DFT results

| compound | symmetry | case | functional | remark | result |
|---|---|---|---|---|---|
| hexagonal YAl3C3 | No. 194 | - | evGW0 | - | computed band gap Eg 0.70 eV |
| tetragonal Y16CuSi11 | No. 81 | copper dissolved at low concentration | r2SCAN | - | dopant solution energy 0.78 eV; dopant solution enthalpy ΔH_sol at the solid solubility limit 1.18 eV; dopant relaxation volume -1.2 Å³ |
| fluorite CeO2 | - | (111) face | r2SCAN | - | adsorption energy for NH3 bound to a cationic metal or metalloid centre -0.58 eV |
| monoclinic Pr5As2O10Cl | No. 12 | - | the study of doping limits (r2SCAN, against HSE06's band edges) | - | n-type dopability limit below the conduction-band minimum (CBM) 1.34 eV; p-type Fermi level limit above Ev 1.52 eV |
| LiBi7Ni3SeO24 | P2 | - | r2SCAN+U | - | density 7.96 g/cm³; signed distance to the hull of all other phases (positive above) 87 meV/atom |
| orthorhombic Sc2NiSi6 | No. 65 | - | r2SCAN | - | density 3.77 g/cm³; signed distance to the hull of all other phases (positive above) 73 meV/atom; E_coh 5.00 eV/atom; density of states at the Fermi level 0.26 per eV per atom |
| triclinic BiW2S4Cl2F | No. 1 | - | r2SCAN | - | density 5.69 g/cm³; signed distance to the hull of all other phases (positive above) 49 meV/atom; E_coh 4.50 eV/atom |
| CsLiI2 | Cmc21 | - | HSE06 | - | computed min. direct gap 4.78 eV; computed band gap with SOC 4.55 eV |
| trigonal KIn2VN4 | No. 152 | (10-12) face | r2SCAN | may be polar | surface energy per unit area 1.35 J m-2 |
| tetragonal BaAu2SnSe4 | No. 89 | (210) face | r2SCAN | - | surface energy per unit area 0.32 J m-2 |
| MgFe5O9 | P-1 | - | r2SCAN+U | - | computed min. direct gap 0.54 eV |
| Cs4GeSiAs4 | I222 | - | HSE06 | - | computed band gap Eg 1.56 eV |